Calculated properties

GGA-PBEsol predicts that NaLi3O2 (Pn-3m) (remark: doubtful: the cell and its end members may not have kept one structure) has an energy of mixing from Li2O and Na2O in the Fm-3m structure of 138.9 meV/atom.